DFT results

At the HSE06 level, cubic Ta3In (Pm-3n) (under 6 GPa) (remark: without LO-TO splitting) shows a maximum zone-center phonon frequency (no LO-TO splitting) of 226 cm^-1. At the HSE06 level, trigonal In3NAsSb (P3m1) (under uniaxial strain of +1% in the [1-100] direction, other dimensions fixed) shows a calculated electronic band gap of 0.00 eV.